First-principles data

At the scalar-relativistic Hartree-Fock level, the Tl–Bi pair (neutral atoms, isolated) (vs. Ecm, classical scattering on the repulsive part of V(r), lowest state found) (remark: not checked against measurements) shows an elastic momentum-transfer cross section Qm at 100 eV of 6.42 Å², an elastic momentum-transfer cross section Qm at 300 eV of 4.31 Å², an elastic momentum-transfer cross section Qm at 1000 eV of 2.57 Å² and an elastic momentum-transfer cross section Qm at 3000 eV of 1.47 Å².

According to hybrid DFT (HSE06), interstitially incorporated H close to where the Al2O3 film meets the 4H-SiC(0001) substrate (2.5 Å into the 4H-SiC from interface 1, the Si face, (0001), of 4H-SiC against Al2O3, bonded to 1 C + 1 Si at charge +1, bonded to 3 Si at charge -1) (remark: one site in one model; a metastable level; this method missed its lab check) has a Franck–Condon level for 0 → -1 above the valence band top of 4H-SiC of 2.14 eV, a structural relaxation energy after vertical charging, q = 0 to q = -1 of 0.86 eV, a Franck–Condon level for -1 → 0 above the valence band top of 4H-SiC of 0.56 eV, a structural relaxation energy after vertical charging, q = -1 to q = 0 of 0.72 eV and a mass-weighted displacement ΔQ between charge states 0 and -1 of 1.2 amu^½ Å.